low-cristobalite SiO₂(101) with 4.9 single silanol groups per square nanometre, reaction O-AlEt2* + OH → O-AlEt(OH)* + Et (ligand's substitution by a radical; following O-H* + AlEt3 → O-AlEt2* + C2H6; the grafted Al is bonded to one O and one OH of the surface), surface supercell of 1.63 nm² | HSE06-D3(BJ)//r2SCAN+rVV10 (remark: not checked against measurements) | ΔE_rxn from the separated reactants to the separated products -2.38 eV | overall reaction energy at the best site found, separated reactants to separated products -2.58 eV | energy of the adsorbed products relative to the separated reactants, before desorption -2.71 eV | desorption energy of the gas-phase product 0.33 eV